Task: estimate the rev-vdW-DF2 result for the reaction AlH(CH3)I* → AlHI* + CH3* on Al/Cu-terminated θ-CuAl2(101).
Answer: Al-C distance in the transition state (breaking bond) 2.48 Å, magnitude of the transition state's imaginary frequency (rigid slab) 74 cm-1, net Bader charge on the adsorbate in the transition state -0.37 e and zero-point correction to the forward barrier -0.03 eV

Q: What does harmonic transition-state theory on r2SCAN+rVV10//rev-vdW-DF2 give for the reaction MoHCp2* → MoH(Cp)* + (Cp)* on Mo(111) (remark: the same calculation in rev-vdW-DF2 missed its lab check on barriers)?
A: The log10 of the backward rate constant in s⁻¹ (300 °C, per site at unit coverages) is 4.6.

Task: estimate the r2SCAN with HSE06 band edges result for B on Zr's site in monoclinic ZrO2 [P21/c] (with chemical potentials relative to the elements of 0 eV for B and 0 eV for Zr) (remark: not checked against measurements).
Answer: formation energy with Fermi level at valence band top (charge +2) 4.99 eV

Q: What does r2SCAN + T-matrix and Boltzmann transport give for Si-site Mo (MoSi) in 4H-silicon carbide (4H polytype, quasi-cubic (k) Si site, charge +1, 1 unpaired electron, no free-carrier scattering, 1e20 defects/cm³) (remark: this method missed its lab check on dopants that give free carriers; the defect's scattering is probably a little low; leaves out scattering by the defect's spin or reorientation; rough, as its electronic state depends on the k-points)?
A: The mean phonon-defect scattering rate (2 THz) is 0.93 ns⁻¹, the mean phonon-defect scattering rate (3 THz) is 10 ns⁻¹, the mean phonon-defect scattering rate (4 THz) is 270 ns⁻¹, the mean phonon-defect scattering rate (6 THz) is 200 ns⁻¹, the mean phonon-defect scattering rate (8 THz) is 110 ns⁻¹ and the mean phonon-defect scattering rate (12 THz) is 84 ns⁻¹.

Q: What does HISS give for oxygen vacancy (V_O) close to the interface between amorphous HfO2 and amorphous SiO2 (2.7 Å into the amorphous HfO2 from interface 1) (remark: one site in one model; shallow levels aren't counted; includes a wider rearrangement of the stack; a lower structure may be missing)?
A: The stable charge with the Fermi level at the VBM of amorphous HfO2 is 2 e and the stable charge with the Fermi level at the CBM of amorphous HfO2 is 0.00 e.

Task: estimate the r2SCAN on HSE06 geometries result for the Al-vacancy pair (AlMg–VMg) in magnesia (charge +1, spin 1, about C2v symmetry, nucleus: O with 5 Mg at 2.02 to 2.06 Å, 3.05 Å from the atom with the most spin, mean of 2 alike).
Answer: quadrupole coupling eQVzz/h of ¹⁷O -0.66 MHz and net spin on the atom (in its Voronoi cell) 0.099 electrons

Task: estimate the ωB97M-V/SMD//B3LYP-D4 result for the aqueous cleavage of the Si-O bond of Si(C(CH3)3)(OH)2-OSiH3 (a cluster model of a low-k film or a silane's monolayer) by water (3 further explicit waters, in pure water, associative path) (remark: this method missed its lab check; the change with temperature is unreliable).
Answer: Gibbs energy barrier at 80 °C (largest rise from the reactants or any minimum reached first) 130.3 kJ/mol, log10 of the Eyring rate per bond in s⁻¹ (80 °C, in pure water) -6.4, Gibbs energy barrier at 160 °C (largest rise from the reactants or any minimum reached first) 146.4 kJ/mol and log10 of the Eyring rate per bond in s⁻¹ (160 °C, in pure water) -4.7

Task: estimate the r²SCAN result for an O atom (bonded to 3 In and 1 Ga at 1.85 to 2.35 Å) in amorphous In-Ga-Zn oxide (In:Ga:Zn = 3:2:1) (defect-free, quenched sample 5) (remark: such values missed their lab check; a learned potential made the glass).
Answer: quadrupole coupling C_Q of ¹⁷O -2.72 MHz and field-gradient asymmetry η 0.69

Q: What does r²SCAN give for the Zn-Li pair (Zn_Ga–Li_i) in beta-gallium(III) oxide (charge 0, on the Ga site with 6 O at 1.94 to 2.07 Å) (remark: such values missed their lab check)?
A: The initial-state O 1s binding-energy shift from the perfect crystal (mean over 2 atoms 1.7 Å from the defect's centre) is -0.29 eV, the initial-state O 1s binding-energy shift from the perfect crystal (one atom 1.9 Å from the defect's centre) is -0.25 eV, the initial-state O 1s binding-energy shift from the perfect crystal (one atom 2.6 Å from the defect's centre) is -0.47 eV, the initial-state O 1s binding-energy shift from the perfect crystal (mean over 2 atoms 2.7 Å from the defect's centre) is -0.12 eV, the initial-state O 1s binding-energy shift from the perfect crystal (one atom 2.9 Å from the defect's centre) is 0.27 eV and the initial-state O 1s binding-energy shift from the perfect crystal (one atom 3.2 Å from the defect's centre) is 0.05 eV.

Q: What does ωB97X-D3(BJ) give for gaseous Ni(OH)(hfac)⁻ (doublet, anion of: (hexafluoroacetylacetonato)(hydroxo)nickel)?
A: The Hirshfeld charge on the Ni atom is 0.03 e, the Hirshfeld charge on the hydroxo ligand is -0.43 e, the Hirshfeld charge on the hexafluoroacetylacetonato ligand is -0.60 e, the Hirshfeld spin population on the Ni atom is 0.95, the Hirshfeld spin population on the hydroxo ligand is 0.05 and the Hirshfeld spin population on the hexafluoroacetylacetonato ligand is 0.00.

Q: What does HSE06 give for the Sc-W pair (ScHf–WHf) in m-hafnia (charge +2, spin 1/2, about C1 symmetry, nucleus: O with 1 W at 1.98 Å, 1 Hf at 2.10 Å and 1 Sc at 2.10 Å, 2.75 Å from the atom with the most spin)?
A: The principal ¹⁷O hyperfine value (smallest in size) is -1.69 MHz, the principal ¹⁷O hyperfine value (middle in size) is -1.76 MHz, the principal ¹⁷O hyperfine value (largest in size) is -14.9 MHz and the core-polarization part of the isotropic ¹⁷O hyperfine coupling is 3.53 MHz.

Q: What does r2SCAN-D4/SMD//B3LYP-D4 give for the Si-C bond scission of Si(OH)3-CF3 by water in aqueous solution (cluster model of an as-made or plasma-exposed low-k film) (3 further explicit waters, in pure water, an alternative to the lowest path found, associative path) (remark: this method missed its lab check)?
A: The Gibbs energy barrier at 25 °C (largest rise from the reactants or any minimum reached first) is 90.2 kJ/mol.

Task: estimate the optB88-vdW on rev-vdW-DF2 geometries result for an ordered monolayer of the carboxylic acid C5H10O2 (R-COOH → RCOO* + H*, R = butyl, H* on a surface anion) on Al2O3(1-102) (α phase, clean surface) (remark: this kind of calculation missed its lab check).
Answer: packing density with the lowest energy per molecule (out of 2.74 and 4.11) 4.11 molecules/nm²

Task: estimate the r2SCAN ΔSCF result for the Au-Ga pair (AuSi–GaSi) in silicon (charge -2, atom: Ga with 3 Si at 2.38 to 2.39 Å and 1 Au at 2.61 Å, part of the defect) (remark: such values missed their lab check, which had only other elements; one k-point can split like atoms by about 0.3 eV).
Answer: initial-state part of the Ga 2p shift (relative to Ga on Si's site at charge -1) 0.21 eV

Q: What does ωB97M-V//r2SCAN+rVV10 give for the etch step (*Ge)2(*GeH)Ge(SH) + H2O(g) + H2O(g) → (*Ge)(*GeH)Ge(OH)(SH) + *GeH + H2O(g) (H2O breaking the Ge-Ge back bond, with a second H2O as the proton's relay) on SH/H-terminated Ge(100)-(2×1), one SH and one H per dimer, with the SH groups all on one side of the row (at a site where one Ge atom starts bonded to S at 2.26, Ge at 2.45, Ge at 2.46, Ge at 2.50 Å, 1.28 nm² cell) (remark: not checked against measurements)?
A: The co-adsorption energy of both molecules before reaction (negative if bound) is -0.97 eV, the reaction energy (from the separated reactants to the separated products) is 0.75 eV, the reaction energy (from the separated reactants to the separated products, at the best site found) is 0.52 eV and the reaction energy (from the separated reactants to the adsorbed products, before desorption) is 0.19 eV.

Q: What does LAK on r2SCAN geometries give for an O atom (bonded to 1 In and 3 Zn; 2.92 Å from the defect) at an O vacancy with one H 2.9 Å away (charge -1; as H on metal; the missing O was bonded to 3 In; the metals nearest to the vacant site are In at 1.9 Å, In at 1.9 Å, In at 2.0 Å, Zn at 2.9 Å and Ga at 3.5 Å) in amorphous InGaZnO4 cooled from the melt at 3 K/ps (remark: such values missed their lab check; a learned potential made the glass; metals trap two of the electrons, and in HSE06 such forms are almost never as stable as charge +1; includes a lasting rearrangement of the glass)?
A: The quadrupole coupling C_Q of ¹⁷O is -2.12 MHz.

Task: estimate the HSE06 on r2SCAN geometries result for atomic Sn incorporated interstitially in a-C:H ([H] = 36 at.%) (charge +2, Fermi level at mid-gap, mean over cells' lowest sites) (remark: not checked against measurements; the glass is a bond-switching model; charge or spin leaves the guest in some cells).
Answer: solution energy (against a free Sn atom) 2.35 eV

Task: estimate the r²SCAN result for diffusion of the pair of substitutional Sn and a vacancy on Si sites along the Σ11 (113)[1-10] symmetric tilt grain boundary in fluorite NiSi2 (remark: not checked against measurements).
Answer: migration barrier (along [1-10]) 2.13 eV, migration barrier (along [33-2]) 3.16 eV, migration barrier in the easiest direction minus the bulk's 0.64 eV and migration barrier in the easiest direction minus the bulk's, plus the segregation energy -0.82 eV

Q: What does harmonic transition-state theory on optB88-vdW//rev-vdW-DF2 give for the reaction Ru(dmpd)* → Ru* + dmpd* on Ru(10-15) precovered with 13.3 O per nm² (1.35 nm² cell, dmpd: 2,4-dimethylpentadienyl) (remark: the same calculation in rev-vdW-DF2 missed its lab check on clean surfaces' barriers; the layer rearranges into a higher form than its reference, and a lower one may exist; the surface itself rearranges; the search may have missed a lower arrangement of the layer; only an estimate, as no saddle converged)?
A: The log10 of the backward rate constant in s⁻¹ (300 °C, per site at unit coverages) is -4.3.

Q: What does RPBE give for P at the Cu(001)/TiN(001) coincidence interface (one solute atom per 0.83 nm², matched at 13:9 surface cells, rotated by 33.7°, TiN strained by 1.5% and 1.5%) (remark: the same calculation in r2SCAN missed its lab check; an idealized interface, with no sites tried inside the TiN)?
A: The Rice-Wang change in the work of separation per solute atom (negative if embrittling) (solute on the TiN fracture surface) is 0.68 eV.

Task: estimate the rev-vdW-DF2 with spin-orbit coupling result for 4-layer GaS with AbbA BccB CaaC BccB stacking (sites lettered from the bottom, anions in capitals) (remark: not checked against measurements).
Answer: valence band maximum relative to the vacuum above (at 0.10 of the way from Γ to K) -5.904 eV, share of the valence band maximum on layer 1 from the bottom 13 %, share of the valence band maximum on layer 2 from the bottom 36 %, share of the valence band maximum on layer 3 from the bottom 38 %, share of the valence band maximum on layer 4 from the bottom 14 % and conduction band minimum relative to the vacuum above (at Γ) -4.173 eV

Task: estimate the RPBE on r2SCAN geometries result for Y diffusion via vacancies in hexagonal tantalum diboride [P6/mmm] (on Ta's site, paired with a vacancy of Ta) (remark: not checked against measurements; activation energies built on it missed their lab check).
Answer: migration barrier (within the (001) plane) 6.01 eV, upper bound on the migration barrier (in all three dimensions) 9.73 eV and top of the highest hop in which the guest moves (above the lowest guest-vacancy pair) 5.48 eV

Task: estimate the r2SCAN+rVV10 result for molybdenum on the nitrogen site in freestanding monolayer h-BN (remark: depends on the cell's size; a lower bound, as the guest's own compounds aren't counted; not checked against measurements).
Answer: formation energy when neutral (B-rich, with Mo from bcc Mo) 7.63 eV and formation energy when neutral (N-rich, with Mo from bcc Mo) 10.32 eV

Task: estimate the r²SCAN result for an O atom (bonded to 1 In, 1 Ga and 2 Zn; 2.44 Å from the defect) at an O vacancy holding two H (charge 0; as two H on metals; the missing O was bonded to 3 In and 1 Zn; nearest metals In at 2.0 Å, In at 2.1 Å, Zn at 2.5 Å, In at 2.6 Å and Zn at 3.2 Å) in non-crystalline In–Ga–Zn oxide with [In]:[Ga]:[Zn] = 2:1:3 (remark: not checked against measurements; a learned potential made the glass; with the core hole its sign may differ).
Answer: initial-state O 1s binding-energy shift (relative to its element's mean in the defect-free film) 0.13 eV and initial-state O 1s binding-energy shift (relative to the same atom without the defect) 0.32 eV